Within r2SCAN, monoclinic Bi$_{2}$(SeO$_{3}$)$_{2}$(SeO$_{4}$) in C2/c is found to have a calculated band gap of 4.06 eV.
Zn2Mn2Nb2O9 in P-3c1 was studied in HSE06, where its calculated band gap equals 3.29 eV.
Within HSE06, orthorhombic SrYCuS$_{3}$ in Pnma is found to have a calculated band gap of 2.28 eV.
Within HSE06, orthorhombic silicon monoselenide (SiSe) in Cmc2$_{1}$ is found to have a calculated band gap of 0.90 eV.
Within G0W0 with spin-orbit coupling, trigonal Bi$_{4}$SiSe$_{7}$ in P$\bar{3}$m1 is found to have a calculated band gap of 0.33 eV.
Within DD-r2SCANH with spin-orbit coupling, rhombohedral tricalcium tellurate (Ca$_{3}$TeO$_{6}$) in R$\bar{3}$ is found to have a calculated band gap of 6.71 eV.
Within r2SCAN+rVV10, trigonal K$_{2}$Ba$_{2}$Pt in P$\bar{3}$m1 is found to have a calculated band gap of 0.00 eV.
Within HSE06, monoclinic ZrSi$_{2}$O$_{6}$ in C2/c is found to have a calculated band gap of 6.87 eV.
Within HSE06, orthorhombic Cd$_{2}$ZnTe$_{3}$ in Imm2 is found to have a calculated band gap of 1.66 eV.
Within an optimally tuned hybrid with spin-orbit coupling, hexagonal RbYTe$_{2}$ in P6$_{3}$/mmc is found to have a calculated band gap of 2.38 eV.
Within HSE06, beta-SrGe(PO$_{4}$)$_{2}$ is found to have a calculated band gap of 6.52 eV.
orthorhombic BaUSi$_{2}$O$_{8}$ in Cmcm was studied in r2SCAN+rVV10, where its calculated band gap equals 2.74 eV.
Within HSE06, tetragonal CuZn$_{2}$GaTe$_{4}$ in I$\bar{4}$2m is found to have a calculated band gap of 1.68 eV.
Within HSE06, MgSbF5 in Pnma is found to have a calculated band gap of 5.96 eV.
orthorhombic strontium zirconium trioxide in Pnma was studied in HSE06, where its calculated band gap equals 5.34 eV.
Within HSE06, alpha-Ga2O3 in R-3c is found to have a calculated band gap of 4.70 eV. Experimentally, it has a band gap of 5.1 eV (α, corundum).